Computed values

Formula	Symmetry	Method	Result
GeTiW	Pnma, No. 62	r2SCAN meta-GGA	number of electrons in occupied 4p states per Ge atom 3.1; Ge 4p-band center vs. E_F (occupied states) -4.10 eV
TaCoB	P21/m	r2SCAN meta-GGA	number of electrons in occupied 5d states per Ta atom 3.9; Ta 5d-band center vs. E_F (occupied states) -3.30 eV; number of electrons in occupied 3d states per Co atom 7.8; Co 3d-band center vs. E_F (occupied states) -2.37 eV; number of electrons in occupied 2p states per B atom 2.7; B 2p-band center vs. E_F (occupied states) -3.90 eV
Hf2P2Pt	P63/mmc, No. 194	r2SCAN meta-GGA	number of electrons in occupied 5d states per Hf atom 3.1; Hf 5d-band center vs. E_F (occupied states) -3.50 eV; number of electrons in occupied 5d states per Pt atom 8.7; Pt 5d-band center vs. E_F (occupied states) -5.19 eV; number of electrons in occupied 3p states per P atom 3.8; P 3p-band center vs. E_F (occupied states) -5.01 eV
Sc2ZrSe4	C2/m	r2SCAN meta-GGA	number of electrons in occupied 3d states per Sc atom 1.7; number of electrons in occupied 4d states per Zr atom 2.9; number of electrons in occupied 4p states per Se atom 4.7; Se 4p-band center vs. E_F (occupied states) -4.14 eV
La2NiSn2	C2/m, No. 12	r2SCAN meta-GGA	number of electrons in occupied 5d states per La atom 2.1; La 5d-band center vs. E_F (occupied states) -2.04 eV; number of electrons in occupied 4f states per La atom 0.2; La 4f-band center vs. E_F (occupied states) -1.37 eV; number of electrons in occupied 3d states per Ni atom 8.9; Ni 3d-band center vs. E_F (occupied states) -1.60 eV
La6NiRh2	P21/c, No. 14	r2SCAN meta-GGA	number of electrons in occupied 4d states per Rh atom 8.3; Rh 4d-band center vs. E_F (occupied states) -2.59 eV
AgF4LiZn	Imma, No. 74	r2SCAN meta-GGA	number of electrons in occupied 4d states per Ag atom 9.9; occupied Ag 4d band center relative to the valence band maximum -0.85 eV; number of electrons in occupied 3d states per Zn atom 10; occupied Zn 3d band center relative to the valence band maximum -4.37 eV; number of electrons in occupied 2p states per F atom 5.8; occupied F 2p band center relative to the valence band maximum -3.92 eV
BaGa9Rh2	P6/mmm, No. 191	r2SCAN meta-GGA	number of electrons in occupied 4p states per Ga atom 2.1; Ga 4p-band center vs. E_F (occupied states) -3.80 eV